Calculated properties

DFT-r2SCAN gives the (10-11) facet of VSi₂ in P6₂22, #180 (C40 structure, 16.7 Å slab, relaxed in the 1×1 cell, a corrugated cut whose sides interlock by 0.03 Å, with Si outermost on both sides, for the Si atom 1.00 Å below the outermost atom) (remark: r2SCAN probably overstates the clean faces' magnetism) an atomic displacement along the outward surface normal from the bulk-truncated position of 0.00 Å, a lateral displacement relative to the bulk-terminated position of 0.17 Å, a Bader charge of -0.49 e and a d_min(Si-V) of 2.441 Å.